First-principles data

Zn<sub>2</sub>Cd<sub>2</sub>SeS<sub>2</sub>Te (Cm) by DFT-r2SCAN -> formation energy -0.75 eV per atom
BaLuTe2 (R-3m), on the lattice of BaLaTe2 by DFT-HSE06 -> near-Fermi-level density of states (DOS, window half-width ≈ 0.2 eV) 0.485 states/eV per atom, average Fermi velocity 5.343 10⁵ m/s
Co7Al2 (P-3m1) by PET-OMat-S (machine-learned potential) (remark: without LO-TO splitting) -> highest Γ-point phonon frequency 351 cm⁻¹
Hf<sub>2</sub>TiS<sub>6</sub> (C2/m) by DFT-r2SCAN (remark: doubtful: it includes the strain energy of another functional's geometry) -> formation energy -1.71 eV per atom
Zn5Se2Te3 (I-4m2) by TM -> formation energy -0.44 eV per atom
LaFe<sub>2</sub> (Fd-3m) by DFT-r2SCAN -> near-Fermi-level density of states (DOS, window half-width ≈ 0.2 eV) 0.981 states/eV per atom, spin polarisation near the Fermi level -57.71 %, highest spin moment of any atom 2.671 μ_B
InAl3P2Sb2 (C2) by DFT-HSE06 -> calculated direct band gap 1.885 eV, hole effective mass m<sub>h</sub>* harmonically averaged over directions 0.262 m_e
Ba2V2Se2OF2 (I4/mmm), -0.75% uniaxial strain along [100] by DFT-HSE06 (remark: not the ground state) -> net magnetic moment μ 0.67 μ_B/atom